DFT results

[PBEsol] diamond-cubic Ge (space group Fd3̄m), (0 0 1) slab, H-passivated thin film, t = 10.0 Å: VBM depth below vacuum = 4.7 eV
[LDA] monoclinic ordered Ge₀.₄Si₀.₆ (space group C2/m), (0 0 1) slab, H-passivated thin film, t = 16.1 Å: VBM depth below vacuum = 4.8 eV
[PBE+D3(BJ)] K2HgO2 (space group I4/mmm), (100) surface, 7.8 Å film: VBM depth below vacuum = 2.8 eV
[HSE06] orthorhombic GeSi₅ (space group Imm2), (1 0 0) slab, H-passivated thin film, t = 3.9 Å: VBM depth below vacuum = 5.6 eV
[r²SCAN+D3(BJ)] hexagonal InS (space group P6₃/mmc), 2D sheet, layer count 2: VBM depth below vacuum = 6.4 eV
[rSCAN] ordered Mg₀.₅Zn₀.₅H₂O₂, 2D sheet: VBM depth below vacuum = 4.3 eV
[PBE] monoclinic YSc₄N₅ (space group C2/m), (1 0 0) slab, 9.3 Å thick film: VBM depth below vacuum = 3.8 eV
[PBEsol] orthorhombic ZnGeN₂, (1 0 0) slab, 8.2 Å thick film: VBM depth below vacuum = 5.6 eV
[rev-vdW-DF2] triclinic Hf₄TiSnS₁₂ (space group P1̄), 2D sheet, 1-layer-thick film: VBM depth below vacuum = 6.5 eV
[LDA] zinc-blende SiGe (space group F-43m), (110) surface, 7.8 Å film, hydrogen-capped: VBM depth below vacuum = 4.6 eV
[LDA] Te-I, (0001) slab, 5.9 Å thick film: VBM depth below vacuum = 5.5 eV; vs expt.: Te (P3121): ionisation energy 4.9 eV (sum of gap and electron affinity)
[revPBE] RbBH₄, (001) thin film, slab thickness of about 10 Å, surface indexed in the ordered cell: VBM depth below vacuum = 6.5 eV
[PBE] monoclinic Ga₂O₃, (1 1 0) slab, 9.0 Å thick film (remark: doubtful: the cells may differ in a second way, such as a distortion that only some of them made, so their differences needn't come from the stated change): VBM depth below vacuum = 6.8 eV
[PBEsol+D3] tetradymite-type Sb₂SeTe₂, 2D sheet, 1-layer-thick film: VBM depth below vacuum = 5.0 eV
[PBEsol] trigonal Ga₂AlAs₂Sb (space group P3m1), (112̄0) slab, 10.3 Å thick film: VBM depth below vacuum = 4.9 eV
[rev-vdW-DF2] monoclinic GeBiSbTe₄ (space group Pm), 2D sheet, 1-layer-thick film (remark: doubtful): VBM depth below vacuum = 5.4 eV